1. Cu$_2$NiO$_2$ [#15]: r2SCAN+U total magnetic moment per atom 0.00 μB/atom
2. PaZnGa [#194]: r2SCAN meta-GGA average volume per atom 19.6 Å³ per atom
3. MnNiAs [Pnma]: r2SCAN meta-GGA compression modulus 125 GPa
4. Y$_2$AlGe$_3$ [#62]: DFT (PBEsol) shear modulus 45 GPa, Young's modulus 113 GPa
5. Cs$_2$PbO$_2$ [#2]: r2SCANh electronic dielectric constant 3.50, lowest Γ-point optical vibrational wavenumber 26 cm-1, maximum zone-center phonon frequency with LO-TO splitting 531 cm-1
6. ZnSb$_2$O$_6$ [#136]: HSE06 hybrid DFT static ε$_r$ 11.5
7. RuCu$_2$Ga$_7$(110) [#128]: r2SCAN meta-GGA work function φ 4.18 eV
8. MnCoGa [#156]: r2SCAN meta-GGA shear modulus 65 GPa, Young's modulus 167 GPa
9. NbNi2Al5 [I4/mmm], (116) surface, no spin: r2SCAN+rVV10 work function φ 4.44 eV
10. CaCd2Te3 [Cc]: HSE06 hybrid DFT theoretical minimum direct band gap 2.30 eV, theoretical electronic band gap E$_g$ with SOC included 2.05 eV
11. MgZn$_2$Te$_3$ [#9]: r2SCAN+rVV10 theoretical density 4.99 g/cc, energy above the convex hull of competing phases 15 meV atom⁻¹, E$_{coh}$ 2.80 eV per atom
12. Gd$_7$Ni$_2$Te$_2$ [#44]: r2SCAN meta-GGA (remark: the magnetic order is undecided) max. atomic moment 7.53 μ_B, saturation magnetic polarisation J$_s$ 2.12 T, abs((N_↑ − N_↓)/(N_↑ + N_↓)) at E$_F$ 5 %, ferromagnetic stabilization energy relative to the lowest competing magnetic order 2 meV per magnetic atom
13. AgGa(SeO$_4$)$_2$ [#12]: HSE06 hybrid DFT static ε$_r$ 10.1
14. Co$_3$Ni$_8$ [#12]: r2SCAN meta-GGA max. atomic moment 2.00 μ_B, saturation magnetic polarisation J$_s$ 1.14 T, abs((N_↑ − N_↓)/(N_↑ + N_↓)) at E$_F$ 69 %, ferromagnetic stabilization energy relative to the lowest competing magnetic order 32 meV per magnetic atom
15. ScSbS$_3$ [#62]: HSE06 hybrid DFT theoretical minimum direct band gap 2.19 eV
16. SeF$_4$ [#19]: HSE06+D3 theoretical VBM–CBM gap 6.15 eV